First-principles data

K2AgIrCl6 (P-3m1) / r2SCAN+rVV10 with independent particles and HSE06's gap, where absorption reaches 1 per μm (remark: by direct transitions alone, 0.44 eV above the indirect gap) / optical absorption edge taken at α = 1 μm⁻¹: 3.71 eV